wurtzite BeO in P63mc, F on O's site next to a vacancy of O, charge -1 by DFT (r2SCAN) (remark: such values missed their lab check, which had only other elements; functionals differ on Be's initial-state shifts) -> Be 1s binding energy shift from the defect-free crystal in the initial-state approximation, for one atom 1.2 Å from the defect centre (lower value of 2 site types at this distance) -1.84 eV, initial-state Be 1s core-level binding energy shift relative to the pristine crystal for an atom 1.2 Å from the defect center (higher value of 2 inequivalent site types at that distance) -1.04 eV, initial-state Be 1s core-level shift (CLS) in binding energy vs. pristine bulk, mean over 2 atoms 2.1 Å from the defect centre -0.30 eV, initial-state Be 1s core-level shift (CLS) in binding energy vs. pristine bulk, mean over 2 atoms 2.6 Å from the defect centre -0.02 eV, initial-state Be 1s core-level binding energy shift relative to the pristine crystal for an atom 3.1 Å from the defect center -1.74 eV, initial-state Be 1s core-level binding energy shift relative to the pristine crystal for an atom 3.7 Å from the defect center -0.62 eV